crystal	symmetry	method	remark	result
ordered AlP0.5As0.5	R3m	GFN1-xTB (tight binding)	-	volume 21.4 Å³ per atom
Li3Ge	Fm-3m	PBEsol	doubtful	density of states within about 0.2 eV of the Fermi level 0.327 states/eV per atom